Within DFT-PBEsol, the (10-10) surface of Hf2S (P63/mmc) (11.7 Å film) (remark: doubtful: it includes the strain energy of another functional's geometry) is found to have a specific surface energy of 2.33 J m⁻².
TiPtSi₂ (Pmn2₁, orthorhombic) was studied in DFT-PBE, where its density of states N(E) averaged over approximately EF ± 0.2 eV equals 0.441 states/eV per atom.
Within DFT (LDA), an O dopant on a N site (site 1 of 2) in Zr₂TiN₃ (Immm, orthorhombic) (with 16.7% oxygen) is found to have a density of states N(E) averaged over approximately EF ± 0.4 eV of 0.400 states/eV per atom.
A sheet of MoSeTe was studied in WC (remark: doubtful), where its ionisation energy equals 5.18 eV.
Within DFT-r2SCAN, a neutral Te-on-In antisite in a sheet of GeIn₂Te₄ (supercell of 28 atoms) is found to have a thickness between the outermost atoms of 10.45 Å.
The (11-20) surface of Tl3AsSe3 (R3m) (4.9 Å film) was studied in HSE06@PBE, where its calculated band-gap energy equals 2.37 eV. Experiment gives bulk Tl3AsSe3 (R3m) a band gap of 1.3 eV.
ReSTe(001) surface (F-43m, cubic) (10.0 Å slab) was studied in DFT-PBEsol, where its work function φ equals 4.67 eV.
WMoN₂ (P-3m1, trigonal) was studied in BLYP, where its density of states N(E) averaged over approximately EF ± 0.4 eV equals 0.451 states/eV per atom.
HfTiSi₄ (F222, orthorhombic) was studied in DFT-PBEsol, where its density of states N(E) averaged over approximately EF ± 0.4 eV equals 0.352 states/eV per atom.
Within MACE-MPA-0 (machine-learned potential), Nb₂W₃Mo₂ (C2/m, monoclinic) is found to have a ΔEf of -0.06 eV/atom.
Within DFT-PBEsol, TiNbRu₄Al₂ (R-3m, rhombohedral) is found to have a bulk modulus B0 of 238 GPa.
Within HSE06@PBE, the (100) surface of HfGeO4 (Cmmm) (6.6 Å film) is found to have a calculated minimum direct band gap of 3.177 eV.
A neutral interstitial He atom in Ge₅C (P3m1, trigonal) (supercell size: 24 atoms, chemical potential limit: Ge-rich) was studied in PET-MAD-S 1.6 (machine-learned potential), where its energy of formation equals 0.89 eV.
A (100) film of Ag₃Sn (~7 Å thick) was studied in DFT-PBE, where its work function φ equals 4.35 eV.
A (100) slab of titanium(IV) oxide (anatase) (7.6 Å slab) was studied in optB88-vdW, where its specific surface energy equals 0.81 J m⁻². When TiO2 (anatase, I41/amd) is measured, the mean surface energy is 0.7 J/m².
A sheet of Bi2Se3 (under +1% of biaxial strain in its plane) was studied in DFT-PBE, where its lattice parameter along the a axis equals 4.221 Å and its thickness between the outermost atoms equals 6.973 Å.